Simulation summary

Formula, System, Theory, Remark, Result
clean W(110) surface, "reaction Ru(tmm)(CO)3 → C7H5O3Ru* + H* (by C-H scission; Ru(tmm)(CO)3 = tricarbonyl(trimethylenemethane)ruthenium) at a full inhibitor layer of trimethoxy(propyl)silane (bound by Si(nPr)(OMe)3 → SiC5H13O2* + CH2O* + ½ H2; 2.0 per nm²), less one molecule per cell,, 1.48 nm² cell, gas at 10 Pa", transition-state theory on optB88-vdW//r²SCAN+rVV10, not checked against measurements; the reference layer relaxed to a lower form; with estimated vibrations, "log10 of the net rate per site in s⁻¹, ignoring competing reactions (150 °C) 4.2; log10 of the net rate per site in s⁻¹, ignoring competing reactions (250 °C) 4.2; log10 of the net rate per site in s⁻¹, ignoring competing reactions (350 °C) 4.1"
amorphous SiO2 with 4.1 OH per nm², "reaction O-H* + Hf(NMe2)4 → O-Hf(NMe2)3* + HNMe2 (Hf(NMe2)4 = tetrakis(dimethylamido)hafnium) at a full inhibitor layer of butylphosphonic acid (bound by BuPO3H2 + OH* → PC4H10O3* + H2O; 3.4 per nm²), less one molecule per cell,, 1.45 nm² cell, gas at 10 Pa", transition-state theory on r²SCAN+rVV10, not checked against measurements; a higher saddle may lie on the way; an unconfirmed saddle; one patch of a glass that a learned potential made; the separated products may be too high; the slab has a lower form; with estimated vibrations, "log10 of the net rate per site in s⁻¹, ignoring competing reactions (150 °C) 4.1; log10 of the net rate per site in s⁻¹, ignoring competing reactions (250 °C) 3.1; log10 of the net rate per site in s⁻¹, ignoring competing reactions (350 °C) 1.8"
amorphous HfO2 with 6.7 OH per nm², "reaction O-H* + Hf(MeCp)2Me(OMe) → O-Hf(MeCp)2(OMe)* + CH4 (Hf(MeCp)2Me(OMe) = methoxo(methyl)bis(methylcyclopentadienyl)hafnium) at a full inhibitor layer of trimethoxy(propyl)silane (bound by Si(nPr)(OMe)3 + H* → SiC5H13O2* + CH4O; 2.5 per nm²), 1.19 nm² cell, gas at 10 Pa", transition-state theory on optB88-vdW//r²SCAN+rVV10, "not checked against measurements; from a constrained structure, not a true saddle; one patch of a glass that a learned potential made; the final products' energy is unknown; with estimated vibrations", "log10 of the net rate per site in s⁻¹, ignoring competing reactions (150 °C) -49.2; log10 of the net rate per site in s⁻¹, ignoring competing reactions (250 °C) -40.7; log10 of the net rate per site in s⁻¹, ignoring competing reactions (350 °C) -35.0"
clean TiN (100) facet, "reaction [C2H5O]* + Ru(EtCp)(dmpd) → dmpd* + [C2H5O]Ru(EtCp) (Ru(EtCp)(dmpd) = (2,4-dimethylpentadienyl)(ethylcyclopentadienyl)ruthenium) at a full inhibitor layer of ethanol (bound by EtOH → C2H5O* + ½ H2; 6.7 per nm²), 1.78 nm² cell, gas at 10 Pa", transition-state theory on r²SCAN+rVV10, "not checked against measurements; from a constrained structure, not a true saddle; its electronic state is in doubt; the final products' energy is unknown; with estimated vibrations", "log10 of the net rate per site in s⁻¹, ignoring competing reactions (150 °C) -70.5; log10 of the net rate per site in s⁻¹, ignoring competing reactions (250 °C) -57.3; log10 of the net rate per site in s⁻¹, ignoring competing reactions (350 °C) -48.4"
clean Cu(111) surface, "reaction CoCp2 → Co(C5H5)* + C5H5* (CoCp2 = bis(cyclopentadienyl)cobalt), 0.88 nm² cell, gas at 10 Pa", transition-state theory on r²SCAN+rVV10, "this method missed its lab check on sticking probabilities; a higher saddle may lie on the way; an unconfirmed saddle; crowded by its periodic images; the product can fall back, so it assumes a further step that takes 1 s; with estimated vibrations", "log10 of the net rate per site in s⁻¹, ignoring competing reactions (150 °C) -1.7; log10 of the net rate per site in s⁻¹, ignoring competing reactions (250 °C) -1.3; log10 of the net rate per site in s⁻¹, ignoring competing reactions (350 °C) -1.3; log10 of the net rate per site in s⁻¹, ignoring competing reactions (450 °C) -2.8"
a-Al2O3 with an OH site density of 7.2 sites/nm², "reaction C3H9OSi* + H* → C3H10OSi at a full inhibitor layer of chlorotrimethylsilane (bound by SiMe3Cl + H* → SiC3H9* + HCl; 2.7 per nm²), 1.11 nm² cell", transition-state theory on optB88-vdW//r²SCAN+rVV10, r2SCAN+rVV10 missed its lab check on layers' densities and losses; one patch of a glass that a learned potential made; the slab has a lower form, "log10 of the net rate per site in s⁻¹, ignoring competing reactions (150 °C) 3.7; log10 of the net rate per site in s⁻¹, ignoring competing reactions (250 °C) 6.6; log10 of the net rate per site in s⁻¹, ignoring competing reactions (350 °C) 8.6; log10 of the net rate per site in s⁻¹, ignoring competing reactions (450 °C) 9.9"
"amorphous MoO3 with an OH density of 4.1 nm⁻², as a model of native Mo oxide", "reaction C4H9S* → C4H8 + SH* at a full inhibitor layer of butanethiol (bound by BuSH + OH* → C4H9S* + H2O; 4.1 per nm²), 1.46 nm² cell", transition-state theory on optB88-vdW//r²SCAN+rVV10, "r2SCAN+rVV10 missed its lab check on layers' densities and losses; its electronic state is in doubt; may be too low, as electrons probably enter the slab's coarsely sampled conduction band; one patch of a glass that a learned potential made; the loss may only thin the layer", "log10 of the net rate per site in s⁻¹, ignoring competing reactions (150 °C) -9.5; log10 of the net rate per site in s⁻¹, ignoring competing reactions (250 °C) -5.1; log10 of the net rate per site in s⁻¹, ignoring competing reactions (350 °C) -2.1; log10 of the net rate per site in s⁻¹, ignoring competing reactions (450 °C) 0.1"
a-Ta2O5 with an OH site density of 4.7 sites/nm², "reaction [C2H3O2]H* + Ru(EtCp)2 → [C2H3O2]Ru(EtCp)* + EtCpH (Ru(EtCp)2 = bis(ethylcyclopentadienyl)ruthenium) at a full inhibitor layer of acetic acid (bound by AcOH + OH* → C2H3O2* + H2O; 3.9 per nm²), less one molecule per cell,, 1.27 nm² cell, gas at 10 Pa", transition-state theory on rev-vdW-DF2//r²SCAN+rVV10, "not checked against measurements; from a constrained structure, not a true saddle; one patch of a glass that a learned potential made; the slab has a lower form; with estimated vibrations", "log10 of the net rate per site in s⁻¹, ignoring competing reactions (150 °C) -14.7; log10 of the net rate per site in s⁻¹, ignoring competing reactions (250 °C) -12.2; log10 of the net rate per site in s⁻¹, ignoring competing reactions (350 °C) -10.6"
amorphous Si3N4 with 4.3 NH2 and 4.3 NH per nm², "reaction N-H* + HfCl4 → N-HfCl3* + HCl at a full inhibitor layer of benzotriazole (bound by benzotriazole + NH2* → C6H4N3* + NH3; 3.4 per nm²), less one molecule per cell,, 1.16 nm² cell, gas at 10 Pa", transition-state theory on ωB97M-V//r²SCAN+rVV10, "not checked against measurements; from a constrained structure, not a true saddle; its edge-sharing tetrahedra may be unusually reactive; one patch of a glass that a learned potential made; the slab has a lower form; with estimated vibrations", "log10 of the net rate per site in s⁻¹, ignoring competing reactions (150 °C) -2.8; log10 of the net rate per site in s⁻¹, ignoring competing reactions (250 °C) 0.3; log10 of the net rate per site in s⁻¹, ignoring competing reactions (350 °C) 0.6"
clean RuO2 (110) facet, "reaction aniline → C6H6N* + H* (by C-H scission), 1.18 nm² cell, gas at 10 Pa", transition-state theory on rev-vdW-DF2//r²SCAN+rVV10, "this method missed its lab check on sticking probabilities; its electronic state is in doubt; r2SCAN+rVV10's magnetism here may be an artefact; the product can fall back, so it assumes a further step that takes 1 s; with estimated vibrations", "log10 of the net rate per site in s⁻¹, ignoring competing reactions (150 °C) 0.0; log10 of the net rate per site in s⁻¹, ignoring competing reactions (250 °C) 0.1; log10 of the net rate per site in s⁻¹, ignoring competing reactions (350 °C) 0.1; log10 of the net rate per site in s⁻¹, ignoring competing reactions (450 °C) 0.1"
bare C54 TiSi2(001) surface, "reaction MoO2Cl2 → MoOCl2* + O* at a full inhibitor layer of pyridine (bound by pyridine → C5H4N* + H*; 3.8 per nm²), 1.57 nm² cell, gas at 10 Pa", transition-state theory on r²SCAN+rVV10, "not checked against measurements; a lower path may exist; from a constrained structure, not a true saddle; the adsorbed precursor is ionized, so this holds only at about one per cell; the product can fall back, so it assumes a further step that takes 1 s; the rate leaves out the wait in a deeper state, so may be far too fast; the slab has a lower form; the top may be a constrained point on the way into the layer; with estimated vibrations", "log10 of the net rate per site in s⁻¹, ignoring competing reactions (250 °C) 4.2; log10 of the net rate per site in s⁻¹, ignoring competing reactions (400 °C) 2.4; log10 of the net rate per site in s⁻¹, ignoring competing reactions (550 °C) -0.5"
a-TiO2 with an OH site density of 4.1 sites/nm², "reaction O-H* + MoCl5 → O-MoCl4* + HCl at a full inhibitor layer of butylphosphonic acid (bound by BuPO3H2 + OH* → PC4H10O3* + H2O; 3.4 per nm²), less one molecule per cell,, 1.46 nm² cell, gas at 10 Pa", transition-state theory on r²SCAN+rVV10, "not checked against measurements; from a constrained structure, not a true saddle; one patch of a glass that a learned potential made; the reference layer relaxed to a lower form; with estimated vibrations", "log10 of the net rate per site in s⁻¹, ignoring competing reactions (250 °C) -8.2; log10 of the net rate per site in s⁻¹, ignoring competing reactions (400 °C) -6.5; log10 of the net rate per site in s⁻¹, ignoring competing reactions (550 °C) -5.5"
clean Ru(0001) surface, "reaction RuO4 → RuO3* + O* at a full inhibitor layer of aniline (bound by aniline → C6H6N* + ½ H2; 1.9 per nm²), less one molecule per cell,, 1.57 nm² cell, gas at 10 Pa", transition-state theory on r²SCAN+rVV10, not checked against measurements; an unconfirmed saddle; with estimated vibrations, "log10 of the net rate per site in s⁻¹, ignoring competing reactions (150 °C) 4.3; log10 of the net rate per site in s⁻¹, ignoring competing reactions (250 °C) 4.3; log10 of the net rate per site in s⁻¹, ignoring competing reactions (350 °C) 4.2"
clean Mo(110) surface, "reaction [C5H13O2Si]* + Ru(tmm)(CO)3 → [C5H13O2Si]Ru(tmm)(CO)2* + CO (Ru(tmm)(CO)3 = tricarbonyl(trimethylenemethane)ruthenium) at a full inhibitor layer of trimethoxy(propyl)silane (bound by Si(nPr)(OMe)3 → SiC5H13O2* + CH2O* + ½ H2; 2.0 per nm²), 1.54 nm² cell, gas at 10 Pa", transition-state theory on r²SCAN+rVV10, "not checked against measurements; from a constrained structure, not a true saddle; the final products' energy is unknown; with estimated vibrations", "log10 of the net rate per site in s⁻¹, ignoring competing reactions (150 °C) -18.2; log10 of the net rate per site in s⁻¹, ignoring competing reactions (250 °C) -15.3; log10 of the net rate per site in s⁻¹, ignoring competing reactions (350 °C) -13.3"
"Cu2O(100) with bridging OH at an areal density of 5.6/nm², standing in for copper's native oxide", "reaction CoCp2 → Co(C5H5)* + C5H5* (CoCp2 = bis(cyclopentadienyl)cobalt), 1.43 nm² cell, gas at 10 Pa", transition-state theory on optB88-vdW//r²SCAN+rVV10, "r2SCAN+rVV10 missed its lab check on sticking probabilities; a higher saddle may lie on the way; a lower path may exist; a spin crossing wasn't calculated; its electronic state is in doubt; the product can fall back, so it assumes a further step that takes 1 s; with estimated vibrations", "log10 of the net rate per site in s⁻¹, ignoring competing reactions (150 °C) -23.2; log10 of the net rate per site in s⁻¹, ignoring competing reactions (250 °C) -21.4; log10 of the net rate per site in s⁻¹, ignoring competing reactions (350 °C) -20.2; log10 of the net rate per site in s⁻¹, ignoring competing reactions (450 °C) -19.4"